Calculated properties

W (Im-3m, no. 229), vacancy-trapped nitrogen, N coordinated by 5 W, vacancy formation energy included, N referenced to gas-phase N2 by DFT-r2SCAN (remark: not checked against measurements) -> solution energy E_sol excluding zero-point energy 2.45 eV, heat of solution with zero-point correction 2.47 eV
Ir (Fm-3m), interstitial I, most stable site, I next to 6 Ir, I taken from HI with release of H2 by PBEsol on rescaled r2SCAN geometries (remark: not checked against measurements; the small cell strains the interstitial, raising its energy) -> solution energy E_sol excluding zero-point energy 12.71 eV, solution energy with zero-point vibrational energy (ZPVE) evaluated at the r2SCAN level 12.75 eV
lanthanum interstitial in amorphous hydrogenated silicon, 10 at.% hydrogen, charge q = +1, EF − E_VBM = Eg/2, mean of the per-cell minimum-energy sites by HSE06 on r2SCAN geometries (remark: not checked against measurements; a learned potential made the glass; the glass settled further in some cells) -> insertion energy relative to an isolated La atom -5.84 eV
Ga interstitial in hydrogenated amorphous silicon carbonitride (a-SiCN:H, 21 at.% H), q = 0, average of the lowest-energy sites of the cells by PBEsol on r2SCAN geometries (remark: not checked against measurements; the glass is a bond-switching model; the guest binds to a flaw of the glass in some cells; the glass settled further in some cells) -> incorporation energy with respect to bulk Ga 0.22 eV, insertion energy relative to an isolated Ga atom -2.85 eV
AlNi3 (Pm-3m, no. 221), oxygen trapped by the nickel vacancy, Ni vacancy creation plus O insertion beside 4 Ni, chemical potentials set by O2 gas and pure nickel by PBEsol on rescaled r2SCAN geometries (remark: not checked against measurements; run without spin, though r2SCAN would give the crystal moments) -> solution energy E_sol excluding zero-point energy -0.01 eV, solution energy with zero-point vibrational energy (ZPVE) evaluated at the r2SCAN level 0.01 eV
Mo2N (I41/amd, no. 141), Si interstitial by optB86b-vdW on r2SCAN geometries (remark: not checked against measurements; the host's order may not be its lowest; the perfect host can distort, which makes this less sure; a lower, rearranged form of the interstitial may be missing; a lower, disordered structure isn't counted) -> E_sol(Si) vs. bulk Si 3.21 eV
FSG (SiOF) with 7 at.% F (modeled as Si36F8O68), one Ar atom, energetically preferred site in one glass model, centered 3.35 Å from the nearest atom of the unperturbed network, closest approach Ar–O at 3.36 Å by rev-vdW-DF2 on r2SCAN+rVV10 geometries (remark: not checked against measurements; the glass is a bond-switching model) -> insertion energy (from the gas phase, negative when bound) -0.24 eV
Ru interstitial in hydrogenated amorphous silicon carbonitride (a-SiCN:H, 39 at.% H), q = 0, average of the lowest-energy sites of the cells by DD-PBE0 on r2SCAN geometries (remark: not checked against measurements; the glass is a bond-switching model; the glass settled further in some cells) -> insertion energy relative to an isolated Ru atom -3.20 eV
an extra Mo atom in amorphous SiO2, charge +2, Fermi level at mid-gap, mean over cells' lowest sites by PBEsol on r2SCAN geometries (remark: not checked against measurements; a learned potential made the glass) -> incorporation energy with respect to bulk Mo 6.03 eV, insertion energy relative to an isolated Mo atom -1.08 eV
C96H54 model of a-C:H at 36 at% H, one Ne atom, energetically preferred site in one glass model, centered 2.38 Å from the nearest atom of the unperturbed network, closest approach Ne–H at 2.43 Å by rev-vdW-DF2 on r2SCAN+rVV10 geometries (remark: not checked against measurements; the glass is a bond-switching model) -> insertion energy (from the gas phase, negative when bound) 0.03 eV
porous organosilicate glass (SiCOH) with a CH3:Si ratio of 2:3 (Si27C18O45H54 model), one Cl2 molecule, energetically preferred site in one glass model, centered 2.83 Å from the nearest atom of the unperturbed network, closest approach Cl–O at 2.86 Å by PBE0-D3(BJ) on r2SCAN+rVV10 geometries (remark: not checked against measurements; the glass is a bond-switching model; for the intact gas, which may also react with the glass) -> insertion energy (from the gas phase, negative when bound) -0.41 eV
ScAl3 (Pm-3m, no. 221), C interstitial, lowest-energy site, C coordinated by 4 Al and 2 Sc, C referenced to diamond by r2SCAN+rVV10 on rescaled r2SCAN geometries (remark: not checked against measurements) -> solution energy E_sol excluding zero-point energy 0.96 eV
AlNi (Pm-3m, no. 221), Ti atom occupying an Al lattice site by optB86b-vdW on r2SCAN geometries (remark: not checked against measurements) -> dissolution energy of Ti with elemental bulk Ti and Al as reference states 0.36 eV
TiB2 (P6/mmm, no. 191), Cu atom occupying a B lattice site, chemical potentials bounded by the elemental phases or spontaneous vacancy formation, competing compounds not considered by RPBE on r2SCAN geometries (remark: not checked against measurements; may not be converged with the cell's size) -> Cu impurity formation energy in the Ti-rich limit, referenced to bulk Cu 2.03 eV, Cu impurity formation energy in the B-rich limit, referenced to bulk Cu 3.59 eV
an extra Si atom in amorphous TaN, relaxed from the largest voids, mean over sites by DFT-r2SCAN (remark: not checked against measurements; a learned potential made the glass; the glass settled further at some sites) -> incorporation energy with respect to bulk Si 0.65 eV
TiSi2 (Fddd), Sn on Ti's site, rich limits set by the pure elements or spontaneous vacancies, ignoring other compounds by PBEsol on r2SCAN geometries (remark: not checked against measurements) -> Sn impurity formation energy in the Ti-rich limit, referenced to bulk Sn 4.62 eV, Sn impurity formation energy in the Si-rich limit, referenced to bulk Sn 2.61 eV
standard-density a-SiO2 network prepared by the bond-switch technique, one Ar atom, energetically preferred site in one glass model, centered 3.25 Å from the nearest atom of the unperturbed network, closest approach Ar–O at 3.27 Å by PBE0-D3(BJ) on r2SCAN+rVV10 geometries (remark: not checked against measurements; the glass is a bond-switching model) -> insertion energy (from the gas phase, negative when bound) -0.25 eV
AlTi (P4/mmm, no. 123), P interstitial, energetically preferred site, P with 4 Ti and 2 Al neighbors, referenced to P2 gas by r2SCAN+rVV10 on rescaled r2SCAN geometries (remark: not checked against measurements; run without spin, though r2SCAN would give the crystal moments) -> solution energy E_sol excluding zero-point energy -0.18 eV, solution energy with zero-point vibrational energy (ZPVE) evaluated at the r2SCAN level -0.13 eV
interstitially incorporated Pd in amorphous WN, initially placed in the largest voids and relaxed, averaged over sites by PBEsol on r2SCAN geometries (remark: not checked against measurements; a learned potential made the glass; the glass settled further at some sites) -> incorporation energy with respect to bulk Pd 0.54 eV
Al2O3 glass, one Kr atom, energetically preferred site in one glass model, centered 2.5 Å from the nearest atom of the unperturbed network, closest approach Kr–O at 2.72 Å by r2SCAN on r2SCAN+rVV10 geometries (remark: not checked against measurements; a learned potential made the glass; bonds of the glass change) -> insertion energy (from the gas phase, negative when bound) 2.59 eV
AlTi2C (P63/mmc, no. 194), oxygen trapped by the titanium vacancy, O coordinated by 3 Ti, one Al displaced from its lattice site onto the Ti sublattice, vacancy formation energy included, referenced to O2 gas and elemental Ti by DFT-r2SCAN (remark: not checked against measurements) -> solution energy E_sol excluding zero-point energy -0.18 eV, heat of solution with zero-point correction -0.16 eV
MoSi2 (I4/mmm, no. 139), Cu atom occupying a Si lattice site, chemical potentials bounded by the elemental phases or spontaneous vacancy formation, competing compounds not considered by DFT-r2SCAN (remark: not checked against measurements; may not be converged with the cell's size) -> Cu impurity formation energy in the Mo-rich limit, referenced to bulk Cu 0.73 eV, Cu impurity formation energy in the Si-rich limit, referenced to bulk Cu 1.44 eV
Ti2N (P42/mnm, no. 136), Mo interstitial by optB86b-vdW on r2SCAN geometries (remark: not checked against measurements; a lower, disordered structure isn't counted) -> E_sol(Mo) vs. bulk Mo 5.67 eV
interstitially incorporated Cu in amorphous SnO2, charge q = +2, EF − E_VBM = Eg/2, mean of the per-cell minimum-energy sites by DFT-r2SCAN (remark: not checked against measurements; a learned potential made the glass) -> incorporation energy with respect to bulk Cu -1.91 eV, insertion energy relative to an isolated Cu atom -5.80 eV
amorphous Ta2O5, one H2 molecule, at one cell's lowest site, centred 2.66 Å from the nearest atom of the undisturbed glass, closest contact H to O 2.41 Å by r2SCAN on r2SCAN+rVV10 geometries (remark: not checked against measurements; a learned potential made the glass) -> insertion energy (from the gas phase, negative when bound) -0.02 eV
interstitially incorporated Pd in amorphous TaN, initially placed in the largest voids and relaxed, averaged over sites by PBEsol on r2SCAN geometries (remark: not checked against measurements; a learned potential made the glass; the glass settled further at some sites) -> incorporation energy with respect to bulk Pd 0.21 eV
amorphous Si36O75H6 cell representing SiO2 with one OH per six silicon atoms, one HF molecule, energetically preferred site in one glass model, centered 1.65 Å from the nearest atom of the unperturbed network, closest approach H–O at 1.55 Å by r2SCAN+rVV10 (remark: not checked against measurements; the glass is a bond-switching model) -> insertion energy (from the gas phase, negative when bound) -0.73 eV, vibrational zero-point contribution to the solution energy E_sol 0.08 eV
NiSi (Pnma, no. 62), boron trapped by the nickel vacancy, B neighbouring 4 Si and 1 Ni, vacancy creation included, B from B2H6 precursor giving off H2, Ni removed to its elemental phase by r2SCAN+rVV10 on rescaled r2SCAN geometries (remark: not checked against measurements) -> solution energy E_sol excluding zero-point energy 3.10 eV, solution energy with zero-point vibrational energy (ZPVE) evaluated at the r2SCAN level 2.76 eV
TaC (Fm-3m, no. 225), Si atom occupying a Ta lattice site by RPBE on r2SCAN geometries (remark: not checked against measurements) -> dissolution energy of Si with elemental bulk Si and Ta as reference states 3.30 eV
TiRu (Pm-3m, no. 221), Co atom occupying a Ti lattice site, chemical potentials bounded by the elemental phases or spontaneous vacancy formation, competing compounds not considered by optB86b-vdW on r2SCAN geometries (remark: not checked against measurements) -> Co impurity formation energy in the Ru-rich limit, referenced to bulk Co 0.61 eV, Co impurity formation energy in the Ti-rich limit, referenced to bulk Co 2.14 eV
Al3O3N glass, one He atom, energetically preferred site in one glass model, centered 2.24 Å from the nearest atom of the unperturbed network, closest approach He–O at 2.32 Å by PBE0-D3(BJ) on r2SCAN+rVV10 geometries (remark: not checked against measurements; a learned potential made the glass) -> insertion energy (from the gas phase, negative when bound) 0.32 eV
Ta4N3 (I4/mmm, no. 139), Cu atom occupying a N lattice site, chemically ordered alloy, lowest inequivalent site, X-rich limits defined by the pure elements or by vacancies becoming spontaneous, ignoring other phases by optB86b-vdW on r2SCAN geometries (remark: not checked against measurements) -> Cu impurity formation energy in the Ta-rich limit, referenced to bulk Cu 3.54 eV, Cu impurity formation energy in the N-rich limit, referenced to bulk Cu 4.60 eV